First-principles data

Na2TcI6 (space group R-3), tellurium-on-iodine substitution (Te(I)), substitution level 1/24 / DFT-LDA (remark: doubtful: it includes the strain energy of another functional's geometry) / substitution energy: 1.02 eV
cadmium germanium diphosphide chalcopyrite, niobium-on-germanium substitution (Nb(Ge)), substitution level 1/8 / r2SCAN+D3(BJ)-ATM (remark: doubtful: it includes the strain energy of another functional's geometry) / substitution energy: 0.14 eV